Computed values

| crystal | space group | system | theory | remark | result |
|---|---|---|---|---|---|
| monoclinic Pt₄CoNiCu₈ | P2/m | - | r2SCAN | - | average DOS within approximately ±0.4 eV of the Fermi level 0.484 states/eV per atom; spin polarisation near the Fermi level -27.87 %; max. atomic spin moment ms 1.959 μB |
| trigonal TaTi₄S₇Se₃ | P3m1 | using the TaSn₄S₇Se₃ cell parameters | r2SCAN+D3(BJ) | - | average DOS within approximately ±0.4 eV of the Fermi level 0.497 states/eV per atom |
| Ti8Co3Ag | P4/mmm | - | MS-PBEl | - | average DOS within approximately ±0.4 eV of the Fermi level 0.763 states/eV per atom; spin polarisation near the Fermi level 4.62 %; max. atomic spin moment ms 1.133 μB |
| trigonal W₃VMn₈ | P3m1 | - | r2SCAN | - | average DOS within approximately ±0.4 eV of the Fermi level 1.287 states/eV per atom |
| ZrMn₂ Laves phase | - | nonmagnetic calculation | LDA | - | average DOS within approximately ±0.4 eV of the Fermi level 1.357 states/eV per atom; energy referenced to the solution from a ferromagnetic initial guess 4.69 meV per Mn atom |
| tetragonal Y₂Cu₄Pb₅ | I4/mmm | - | r2SCAN | - | average DOS within approximately ±0.4 eV of the Fermi level 0.453 states/eV per atom |
| monoclinic CMn₂ | C2/m | ↑↓↑↓ spin order | MGGAC | - | average DOS within approximately ±0.4 eV of the Fermi level 0.596 states/eV per atom; max. atomic spin moment ms 2.724 μB |
| orthorhombic Nb₁₂InAl₃ | Pmmm | [010] axis strained uniaxially by +1.5% | vdW-DF-C09 | doubtful: the average over energy may be far from the value at the Fermi level itself, and can even change the other way | average DOS within approximately ±0.4 eV of the Fermi level 1.195 states/eV per atom |